First-principles data

With HSE06@PBE, we obtain for Hg₂SO₄ in P2/c (-0.8% uniaxial strain along [010]) a calculated lowest direct band-gap energy E_dir of 4.072 eV.
With HSE06+D3, we obtain for CI4 in I-42m (-0.8% uniaxial strain along [110]) a calculated lowest direct band-gap energy E_dir of 2.181 eV.